Ge5Si5C2 (P1), Ga substituting for Si (site 5 of 5), 1 in 10 | LDA | electronic density of states near the Fermi level (within about 0.4 eV) 0.131 states/eV per atom
monoclinic LaAg5Zn7 (C2) | LDA | electronic density of states near the Fermi level (within about 0.4 eV) 0.449 states/eV per atom
TaNb4VC3 (P3m1) | LDA | electronic density of states near the Fermi level (within about 0.4 eV) 0.536 states/eV per atom
monoclinic Hf3TaNb3C7 (Cm) | r2SCAN+SOC | electronic density of states near the Fermi level (within about 0.4 eV) 0.268 states/eV per atom
tetragonal TaCoAl5 (P4/mmm) | LDA | electronic density of states near the Fermi level (within about 0.4 eV) 0.486 states/eV per atom
tetragonal MgLaPtGe2 (I-4m2) | LDA | electronic density of states near the Fermi level (within about 0.4 eV) 0.268 states/eV per atom
monoclinic Ti3NbCo8 (Cm), point defect Ta_Ti (next to 12 Co and 4 Ti), 1 out of 9 | r2SCAN+SOC (remark: doubtful: the cells may differ in a second way, such as a distortion that only some of them made, so their differences needn't come from the stated change) | electronic density of states near the Fermi level (within about 0.4 eV) 1.288 states/eV per atom
V3P (Pm-3n) | r2SCAN+SOC | electronic density of states near the Fermi level (within about 0.4 eV) 0.733 states/eV per atom